Calculated properties

formula; system; functional; remark; quadrupole coupling C_Q of ¹⁷O [MHz]; field-gradient asymmetry η
glassy InGaZnO4; "O atom (neighbours Ga at 1.96 Å (which has 4 O), Ga at 2.00 Å (4 O), Ga at 2.02 Å (5 O), In at 2.17 Å (5 O); 2.41 Å from the defect) at an O vacancy (charge +2; the missing O was bonded to 1 In, 2 Ga and 1 Zn; nearest metals In at 2.3 Å, Zn at 2.3 Å, Ga at 2.4 Å, Ga at 2.7 Å and Ga at 2.9 Å)"; LAK on r2SCAN geometries; "such values missed their lab check; a learned potential made the glass; includes a lasting rearrangement of the glass"; -2.91; 0.04